compound	symmetry	system	method	remark	result
Pd-for-W substitution in amorphous W36Si14N50	-	mean of the per-site values	DFT-r2SCAN	a learned potential made the glass	Bader charge of Pd -0.29 e; V_Bader(Pd) 17.1 Å³; m_Pd 0 Bohr magnetons; shortest interatomic distance from Pd 2.19 Å
HfC	Fm-3m	Pd substitutional on Hf	DFT-r2SCAN	-	Bader charge on Pd 0.45 e; Pd site moment, m(Pd) 0 Bohr magnetons; relaxation volume ΔV_rel -2.7 Å³; shortest palladium-carbon distance 2.33 Å